First-principles data

BMg$_2$Pd$_4$Pt$_2$ (#139) by HSE06 (remark: doubtful: it includes the strain energy of another functional's geometry) -> energy of mixing from Mg2Pt6B and Mg2Pd6B in the Fm-3m structure -11.42 meV/atom
BMg$_2$Pd$_2$Pt$_4$ (#139) by optB86b-vdW (remark: doubtful: it includes the strain energy of another functional's geometry) -> energy of mixing from Mg2Pt6B and Mg2Pd6B in the Fm-3m structure -18.19 meV/atom